Calculated properties

Crystal, Space group, Case, Theory, Remark, Result, measured
La₂Ni₃Ge, "P-6m2, #187", -, r2SCAN meta-GGA, -, density 7.24 g/cm³; energy above competing phases 30 meV/atom; cohesive energy 4.77 eV/atom; states at Fermi level 0.50 per eV per atom, -
AgCuCdSiSe₄, "I-4, #82", -, HSE06 hybrid DFT, -, calculated least direct gap 1.38 eV, -
AgFeMo₂O₈, "P2/c, #13", -, r2SCAN+U, without LO-TO splitting, highest zone-center phonon frequency 933 cm⁻¹, -
ZnTe, "F-43m, #216", "gap: G0W0, wavelength: 589, thickness: 100", G0W0 from r2SCAN, -, calculated band gap by G0W0 to which the spectrum is moved 2.62 eV, "band gap 2.26 eV (cubic, 300 K)"